DFT results

| Formula | Symmetry | System | Theory | Remark | Result |
|---|---|---|---|---|---|
| rhombohedral As2 Ga4 N1 P1 | #160 | at 2.5 GPa | PET-OMAD-S (machine-learned potential) | - | mean atomic volume 18.5 A^3/atom |
| SnSi7C3Ge5 | R3m | +0.75% shear strain between [1-100] and [11-20] | PET-OMat-S (machine-learned potential) | - | ΔE vs. the undeformed cell 0.144 meV atom⁻¹; shear component of the stress tensor 0.363 GPa |
| rhombohedral Al2 Co5 V1 | #166 | - | DFT (PBEsol) | doubtful | ΔE_f -0.32 eV/atom |
| orthorhombic Ge1 La1 Ni4 | #65 | - | MACE-MPA-0 (machine-learned potential) | - | min. optical phonon freq. at Γ (imag. as negative) 90.80 cm^-1 |